orthorhombic Co2Pd2Cu3 in Imm2, +2% uniaxial strain along [100]
functional: EAM (force field)
volume: 12.7 Å³ per atom

vacancy-ordered double perovskite Cs2SnBr6
functional: PBEsol
remark: doubtful
ε_∞ (isotropic average): 3.643
direction-averaged n(0): 1.909